DFT results

HSE06 on r2SCAN+rVV10 geometries run on Ga2Se3 monolayer (α-In2Se3 prototype), uniform polarization reversal at fixed lattice (remark: not checked against measurements; not at this method's own saddle) finished: switching barrier = 27.68 meV per 5-atom cell
r²SCAN run on single hydrogen atom at an oxygen vacancy site in amorphous In-Ga-Zn oxide, cation ratio In:Ga:Zn = 1:2:1, charge: +1, H–Ga bond: 1.61 Å, nearest O to H: 2.64 Å (remark: a learned potential made the glass; this method's wavenumbers just missed their lab check) finished: highest harmonic wavenumber of H = 1652 cm-1, Bader charge of H = -0.47 e
HSE06 run on anion-substituted WZ Al0.67Sc0.33N ([As] = 2.08% of anions), fully relaxed, single Al32Sc16N47As SQS finished: static permittivity perpendicular to c (at fixed strain) = 9.53, static permittivity along c (at fixed strain) = 13.25
HSE06 on r2SCAN+rVV10 geometries run on slab model of the orthorhombic Pca21 HfO2 (011) surface (free-standing, 8 cation layers), polar axis c, with 1 × (O²⁻ added on the positive face and O²⁻ taken off on the negative face) per 37 Å² cell (remark: this method missed its lab check; it may have no barrier to the lower form; only metastable; the k-mesh can miss a band edge) finished: ionisation energy (from the bulk band edge, polarization's positive face) = 8.09 eV, ionisation energy (from the bulk band edge, polarization's negative face) = 6.28 eV
r2SCAN+rVV10 run on a-Si3N4 slab terminated by NH2 (4.3 nm⁻²) and NH (4.3 nm⁻²), tricarbonyl(trimethylenemethane)ruthenium adsorbed on a full inhibitor layer of butylamine (bound by BuNH2 → C4H11N*; 1.7 per nm²), less one molecule per cell,, 1.16 nm² supercell (remark: one patch of a glass that a learned potential made; the slab has a lower form) finished: shortest distance from the molecule's C to the surface's H = 2.43 Å, height of the precursor's Ru above the undisturbed layer's top heavy atom = -0.2 Å, net Bader charge of the adsorbed molecule = -0.01 e
HSE06 run on c-indium oxide, interstitial H atom complexed with substitutional Zn on the In site (H_i–Zn_In), charge +1, spin 1/2, on the In site with 6 O at a mean 2.19 Å, about C1 symmetry, nucleus: In with 6 O at 2.14 to 2.21 Å, 2.16 Å from the atom with the most spin finished: quadrupole coupling eQVzz/h of ¹¹⁵In = -85.9 MHz, field-gradient asymmetry η = 0.25, net spin on the atom (in its Voronoi cell) = -0.009 electrons, net s spin on the atom (in its PAW sphere) = -0.005 electrons, net p spin on the atom (in its PAW sphere) = -0.007 electrons, net d spin on the atom (in its PAW sphere) = -0.001 electrons
ωB97M-V//ωB97X-D3(BJ) run on gaseous Te(SiH3), name: (silyl)tellurium (remark: not checked against measurements) finished: vertical ionization energy = 8.71 eV, adiabatic ionization energy = 8.53 eV, vertical electron affinity = 2.21 eV, adiabatic electron affinity = 2.32 eV, anion vertical detachment energy = 2.46 eV
PBE0-D3(BJ) run on gaseous MoOF2 finished: dipole moment = 0.13 D, HOMO energy = -7.60 eV, computed HOMO-LUMO gap = 4.30 eV, zero-point energy = 17.5 kJ/mol, standard entropy at 298 K = 315 J/(mol K)
PBE0-D3(BJ)//ωB97X-D3(BJ) run on gas-phase dissociative ionization e⁻ + Rh(EtCp)(CO)2 → Rh(EtCp)(CO) + CO⁺ + 2 e⁻ (remark: not checked against measurements; a ground state's spin is unsure) finished: thermochemical threshold energy at 0 K = 16.38 eV
RPBE//PBE0-D3(BJ) run on gas-phase reaction AlHBr2 → AlBr2 + H (remark: not checked against measurements) finished: reaction enthalpy at 298 K = 311.2 kJ/mol
transition-state theory with Eckart tunneling on PBE0-D3(BJ)//ωB97X-D3(BJ) run on the gas-phase reaction Si(CH3)3(OCH3) + Si(NH2)4 → Si(CH3)3(NH2) + Si(NH2)3(OCH3), second reactant: a molecular model of an amino group; surface modeled: silicon nitride (remark: not checked against measurements; part of the path wasn't followed, so the barrier may be higher) finished: log10 of the rate constant in cm³ molecule⁻¹ s⁻¹ (100 °C, high-pressure limit) = -28.4, log10 of the rate constant in cm³ molecule⁻¹ s⁻¹ (200 °C, high-pressure limit) = -25.9, log10 of the rate constant in cm³ molecule⁻¹ s⁻¹ (300 °C, high-pressure limit) = -24.3, log10 of the rate constant in cm³ molecule⁻¹ s⁻¹ (400 °C, high-pressure limit) = -23.1
optB88-vdW//rev-vdW-DF2 run on reaction H2* → 2 H* on Mo(110) precovered with 2.3 PhEt per nm², 1.75 nm² cell, PhEt: ethylbenzene (remark: the same calculation in rev-vdW-DF2 missed its lab check on clean surfaces' barriers; it may split as it lands) finished: activation barrier from the adsorbed reactant = 0.10 eV